According to transition-state theory on r2SCAN+rVV10, the reaction HfCl4 → HfCl3* + Cl* at a full inhibitor layer of acetylacetone (enol) (bound by Hacac → C5H7O2* + ½ H2; 3.3 per nm²), less one molecule per cell, on bare Mo(110) (1.54 nm² cell, gas at 10 Pa) (remark: not checked against measurements; the product can fall back, so it assumes a further step that takes 1 s; with estimated vibrations) has a log10 of the site-normalised net rate (s⁻¹) at 150 °C, parallel reactions not considered of 2.4, a log10 of the site-normalised net rate (s⁻¹) at 250 °C, parallel reactions not considered of 1.9 and a log10 of the site-normalised net rate (s⁻¹) at 350 °C, parallel reactions not considered of 0.2.